Simulation summary

compound, space group, system, theory, result
Na2SrSnS4, "I-42m, tetragonal", -, GGA-PBEsol, lowest optical phonon at the zone centre (negative if imaginary) 51.21 cm⁻¹; mean electronic relative permittivity 5.465; long-wavelength refractive index (mean over directions) 2.338; birefringence (extraordinary less ordinary index) 0.015
Cu3Sc3SeS5, "P31m, trigonal", -, PET-OMat-S (machine-learned potential), lowest optical phonon at the zone centre (negative if imaginary) 23.46 cm⁻¹
LiMgPtAs, "F-43m, cubic", -, PET-MAD-S 1.6 (machine-learned potential), lowest optical phonon at the zone centre (negative if imaginary) 67.08 cm⁻¹
MgLa2SnO6, R-3, +0.8% uniaxial strain along [0001], HISS, lowest optical phonon at the zone centre (negative if imaginary) -49.08 cm⁻¹
TiNbMoAl, P4mm, +1.8% shear strain between [001] and [110], SevenNet-0 (machine-learned potential), lowest optical phonon at the zone centre (negative if imaginary) 119.2 cm⁻¹
CoPdCu2N, "P4/mmm, tetragonal", -, GGA-PBEsol, lowest optical phonon at the zone centre (negative if imaginary) 119.2 cm⁻¹
MoRu3Ge2, "P4/mmm, tetragonal", -, r²SCAN, lowest optical phonon at the zone centre (negative if imaginary) 94.34 cm⁻¹
beta-HfMo2O8, C2/c, +3% uniaxial strain along [100], HSE, lowest optical phonon at the zone centre (negative if imaginary) 62.80 cm⁻¹